K₃SbSe₃ (P2₁3, cubic)
functional: DD-r2SCANH with spin-orbit coupling
calculated band gap: 3.83 eV

RbNb6S8 (P-3)
functional: DFT-r2SCAN
shear modulus: 64 GPa
Young's modulus: 158 GPa

Ti4CO5 (C2)
functional: DFT-r2SCAN
formation energy: -2.68 eV per atom

Ba-Pd-In compound BaPd₂In₃ (Cmcm, orthorhombic)
functional: DFT-r2SCAN
shear modulus: 24 GPa
Young's modulus: 65 GPa

LaAlSi₂ (lanthanum aluminum silicide) (P-3m1, trigonal), (0001) facet
functional: DFT-r2SCAN
surface energy: 0.86 J/m²

Th₄Ge₃N₂ (C2/m, monoclinic)
functional: r2SCAN+rVV10
net magnetic moment: 0.00 μB per atom

Ga8O5(BO4)(BO3)3 (Cm), (20-1) surface
functional: DFT-r2SCAN
remark: may be polar
surface energy: 0.80 J/m²

HoBiTe₃ (holmium bismuth telluride) (R3m, rhombohedral), start: r²SCAN
functional: G₀W₀@r2SCAN
remark: 4f levels left out
least direct gap by G0W0 from r2SCAN: 1.35 eV
excess of the least direct gap over the band gap by G0W0 from r2SCAN: 0.07 eV

Zr₄C₃Bi (P6₃/mmc, hexagonal)
functional: DFT-r2SCAN
density: 7.99 g/cm³
energy above competing phases: 5 meV/atom
cohesive energy: 6.87 eV/atom
states at Fermi level: 0.28 per eV per atom

Sc₂AgTe (scandium silver telluride) (Cmcm, orthorhombic)
functional: DFT-r2SCAN
net magnetic moment: 0.00 μB per atom

U₂RhGe₂ (uranium rhodium germanide) (C2/m, monoclinic)
functional: DFT-r2SCAN
surface energy of the lowest termination of the easiest face: 0.99 J/m²

LaSm₃Fe₄O₁₂ (lanthanum samarium iron oxide) (Pm, monoclinic)
functional: r2SCAN+U
bulk modulus: 186 GPa